Simulation summary

With r2SCAN+rVV10 with HSE06 band edges, we obtain for W$_{0.5}$Mo$_{0.5}$S$_{2}$/ZrS$_{2}$ bilayer (remark: this method failed a lab check: barrier for holes) a valence band lineup (bottom layer measured from the top layer) of -0.890 eV.